DFT results

r2SCAN meta-GGA gives the 108 O atoms in a-InGaO (In:Ga = 1:2) (non-defective cell, melt-quench realization 2) (remark: not checked against measurements; a learned potential made the glass) an atom-to-atom spread (1σ) of the initial-state O 1s shift of 0.35 eV, a minimum initial-state ΔBE(O 1s) referenced to the average BE of -0.66 eV and a highest initial-state O 1s binding energy minus the mean for the same atoms of 0.82 eV.

PBEsol on r²SCAN geometries predicts that the mean line of the regular O atoms 3 to 5.5 Å from the metal in the amorphous HfO2 in a stack of amorphous HfO2 between Pt(111) electrodes (remark: one small model of the interface; the stack has a lower, rebuilt form) has a standard deviation of per-atom O 1s shifts in the initial-state approximation of 0.24 eV.

r2SCAN meta-GGA gives the 96 O atoms in InGaZnO4 (amorphous) (non-defective cell, melt-quench realization 2) (remark: not checked against measurements; a learned potential made the glass) an atom-to-atom spread (1σ) of the initial-state O 1s shift of 0.34 eV, a minimum initial-state ΔBE(O 1s) referenced to the average BE of -0.81 eV and a highest initial-state O 1s binding energy minus the mean for the same atoms of 0.64 eV.

PBEsol on r²SCAN geometries predicts that the mean line of the regular O atoms 3 to 5.5 Å from the metal in the amorphous ZrO2 in a stack of TiN(001)/a-ZrO2/TiN(001) stack (remark: one small model of the interface; the stack has a lower, rebuilt form) has a standard deviation of per-atom O 1s shifts in the initial-state approximation of 0.29 eV.

r2SCAN meta-GGA gives the 84 O atoms in amorphous Ga-Zn oxide (Ga:Zn = 1:2) (defect-free, quenched sample 2) (remark: not checked against measurements; a learned potential made the glass) an atom-to-atom spread (1σ) of the initial-state O 1s shift of 0.39 eV, a minimum initial-state ΔBE(O 1s) referenced to the average BE of -0.89 eV and a highest initial-state O 1s binding energy minus the mean for the same atoms of 0.90 eV.

PBEsol on HSE06 geometries gives the mean line of the regular O atoms inside the amorphous InGa3Zn2O8 in a stack of amorphous Al2O3 on amorphous InGa3Zn2O8 (remark: one small model of the interface) a standard deviation of per-atom O 1s shifts in the initial-state approximation of 0.39 eV.

r2SCAN meta-GGA predicts that the 90 O atoms in a-InZnO (In:Zn = 1:1) (non-defective cell, melt-quench realization 2) (remark: not checked against measurements; a learned potential made the glass) has an atom-to-atom spread (1σ) of the initial-state O 1s shift of 0.25 eV, a minimum initial-state ΔBE(O 1s) referenced to the average BE of -0.52 eV and a highest initial-state O 1s binding energy minus the mean for the same atoms of 0.64 eV.

PBEsol on HSE06 geometries gives the mean line of the regular O atoms inside the amorphous HfO2 in a stack of HfO2/SiO2/Si(001) stack with Al doping in the dielectric (remark: one small model of the interface) a standard deviation of per-atom O 1s shifts in the initial-state approximation of 0.23 eV.

PBEsol on r²SCAN geometries predicts that the mean line of the regular O atoms 3 to 5.5 Å from the metal in the monoclinic HfO2(001) in a stack of metal-insulator-metal stack (monoclinic HfO2(001), TaC(001) electrodes) (remark: one small model of the interface) has a standard deviation of per-atom O 1s shifts in the initial-state approximation of 0.29 eV.

PBEsol on HSE06 geometries gives the mean line of the regular O atoms inside the amorphous ZrO2 in a stack of amorphous ZrO2 on amorphous SiO2 (remark: one small model of the interface) a standard deviation of per-atom O 1s shifts in the initial-state approximation of 0.23 eV.